Calculated properties

Task: estimate the r²SCAN result for Rb2CaMn2Te4 in C2/m (remark: doubtful).
Answer: hole effective mass (harmonic mean over directions) 0.761 m₀

Task: estimate the LMBJ result for Mg2PbSe2Te in Cmc2_1.
Answer: hole effective mass (harmonic mean over directions) 1.079 m₀

Q: What does TASK give for CaIrO3-type MgGeO3 (ε_biax = -0.5% in the (001) plane)?
A: The hole effective mass (harmonic mean over directions) is 1.658 m₀.

Q: What does BLYP give for Ti2RuNiBi2 in I-42d (on the lattice of Ti2RuNiSb2)?
A: The hole effective mass (harmonic mean over directions) is 0.701 m₀.

Task: estimate the r²SCAN result for BaCdAsF in P4/nmm (uniaxially strained by -0.75% along [001]).
Answer: hole effective mass (harmonic mean over directions) 0.425 m₀

Task: estimate the r²SCAN+D3(BJ) result for C4Cl6 in C2/m (at 1.5 GPa).
Answer: hole effective mass (harmonic mean over directions) 1.727 m₀

Q: What does HSE06 give for γ-WO3 (ε_biax = +1% in the (010) plane) (remark: doubtful)?
A: The hole effective mass (harmonic mean over directions) is 1.641 m₀.

Task: estimate the PBEsol result for vacancy-ordered double perovskite Rb2PtCl6 in Fm-3m (ε_biax = +1% in the (001) plane) (remark: doubtful).
Answer: hole effective mass (harmonic mean over directions) 2.581 m₀

Q: What does vdW-DF-C09 give for SrLiAs in P6_3/mmc?
A: The hole effective mass (harmonic mean over directions) is 0.205 m₀, the G_Hill is 37.89 GPa, the isotropic Young's modulus in the Voigt–Reuss–Hill (VRH) scheme is 88.52 GPa, the elastic modulus C11 is 104.9 GPa and the elastic modulus C12 is 18.12 GPa.

Q: What does GLLB-SC give for N in C2/m (2 GPa) (remark: doubtful: the differences between the cells may be largely numerical noise or rounding)?
A: The hole effective mass (harmonic mean over directions) is 4.887 m₀.

Q: What does PBEsol give for Sc3BiSeO5 in P2_1/m?
A: The hole effective mass (harmonic mean over directions) is 0.507 m₀.

Task: estimate the r²SCAN+D3(BJ) result for In3GaTeSe2S in Cm (Cm ordering, 50% unlike pairs).
Answer: hole effective mass (harmonic mean over directions) 0.268 m₀ and energy relative to the ordered Pm structure 6.056 meV atom⁻¹

Task: estimate the TASK result for Ge3H10Cl2N2O4 in P-1 (remark: doubtful).
Answer: hole effective mass (harmonic mean over directions) 6.521 m₀

Task: estimate the r²SCAN result for Pb3O4 in Pbam (ε_biax = -1% in the (001) plane).
Answer: hole effective mass (harmonic mean over directions) 0.502 m₀, elastic strain energy 0.923 meV atom⁻¹ and ⟨σ_∥⟩ (tension positive) -0.893 GPa

Q: What does LDA give for InGa5P6 in Pmm2 (shear strain of +0.75% between the [100] and [010] directions)?
A: The hole effective mass (harmonic mean over directions) is 0.205 m₀.

Q: What does r²SCAN give for Ba2WO5 in Pnma?
A: The hole effective mass (harmonic mean over directions) is 5.383 m₀.